First-principles data

compound, symmetry, system, theory, remark, Sr 3d EB(defective) − EB(pristine) in the initial-state picture for an atom 3.3 Å from the defect centre [eV], "ΔEB(Sr 3d) relative to the perfect crystal (initial state, mean of 7 atoms 3.4 Å from the defect centre) [eV]", "initial-state Ti 2p core-level binding-energy shift relative to the perfect crystal (single atom 3.9 Å from the defect center, lower value of the 2 inequivalent sites at that distance) [eV]", "initial-state chemical shift of the titanium 2p binding energy, referenced to the perfect lattice, for the atom with the higher value of 2 distinct kinds lying 3.9 Å from the centre of the defect [eV]"
tetragonal SrTiO3, I4/mcm, "vanadium (V, which isn't a vacancy) on Ti's site, charge +1", r2SCAN meta-GGA, "such values missed their lab check, which had only other elements", 0.01, -0.02, -0.08, 0.02